Simulation summary

OH-terminated amorphous HfO₂ (6.7 OH nm⁻²), reaction C11H19O2* + H2O → Hthd + OH* at a full inhibitor layer of 2,2,6,6-tetramethyl-3,5-heptanedione (enol) (bound by Hthd + OH* → C11H19O2* + H2O; 1.7 per nm²), 1.19 nm² surface unit cell by r2SCAN+rVV10 (remark: crowded by its periodic images; one patch of a glass that a learned potential made) => QTAIM charge of the reacting Hf atom at the transition state 2.72 e, QTAIM charge of the reacting H atom at the transition state 0.65 e
clean (110)-oriented NiAl surface, reaction Hf(NEtMe)4 → Hf(NEtMe)3* + NEtMe* (Hf(NEtMe)4 = tetrakis(ethylmethylamido)hafnium), 0.92 nm² surface unit cell by r2SCAN+rVV10 (remark: crowded by its periodic images) => QTAIM charge of the reacting Hf atom at the transition state 2.24 e, QTAIM charge of the reacting N atom at the transition state -1.39 e
OH-covered wurtzite CoO(0001) (5.7 bridging OH/nm²) as a model for the native oxide on Co, reaction O-H* + Hf(NMe2)4 → O-Hf(NMe2)3* + HNMe2 (Hf(NMe2)4 = tetrakis(dimethylamido)hafnium) at a full inhibitor layer of (dimethylamino)trimethylsilane (bound by SiMe3(NMe2) + H* → SiC3H9* + C2H7N; 2.8 per nm²), less one molecule per cell,, 1.40 nm² surface unit cell by r2SCAN+rVV10 => QTAIM charge of the reacting Hf atom at the transition state 2.51 e, QTAIM charge of the reacting N atom at the transition state -1.20 e
bare Cu(111), reaction HfCl4 → HfCl3* + Cl* at a full inhibitor layer of diethyl disulfide (bound by Et2S2 → 2 C2H5S*; 2.7 per nm²), less one molecule per cell,, 1.48 nm² cell by r2SCAN+rVV10 (remark: the inhibitors move aside, over an unknown barrier; the reference layer relaxed to a lower form) => QTAIM charge of the reacting Hf atom at the transition state 2.25 e, QTAIM charge of the reacting Cl atom at the transition state -0.58 e
bare Ru(0001) surface, reaction HfCl4 → HfCl3* + Cl* at a full inhibitor layer of butylsilane (bound by SiH3(nBu) → SiC4H10* + H2; 6.3 per nm²), less one molecule per cell,, 1.57 nm² surface unit cell by r2SCAN+rVV10 (remark: the inhibitors move aside, over an unknown barrier; the reference layer relaxed to a lower form) => QTAIM charge of the reacting Hf atom at the transition state 2.09 e, QTAIM charge of the reacting Cl atom at the transition state -0.55 e
clean (100)-oriented TiC surface, reaction HfCp(NMe2)3 → Hf(NMe2)3* + C5H5* (HfCp(NMe2)3 = (cyclopentadienyl)tris(dimethylamido)hafnium), 1.21 nm² surface unit cell by r2SCAN+rVV10 (remark: a structure isn't fully relaxed; the saddle covers only part of the step) => QTAIM charge of the reacting Hf atom at the transition state 2.29 e
bare Mo(110) surface, reaction Hf(MeCp)2Me2 → Hf(MeCp)Me2* + MeCp* (Hf(MeCp)2Me2 = dimethylbis(methylcyclopentadienyl)hafnium), 1.12 nm² surface unit cell by r2SCAN+rVV10 (remark: crowded by its periodic images; the saddle covers only part of the step; the saddle may be that of another motion) => QTAIM charge of the reacting Hf atom at the transition state 1.72 e
bare CoSi2(111), ending in a Si-Co-Si trilayer, reaction HfCl4 → HfCl3* + Cl* at a full inhibitor layer of aniline (bound by aniline → C6H6N* + H*; 3.6 per nm²), 1.10 nm² cell by r2SCAN+rVV10 => QTAIM charge of the reacting Hf atom at the transition state 2.27 e, QTAIM charge of the reacting Cl atom at the transition state -0.63 e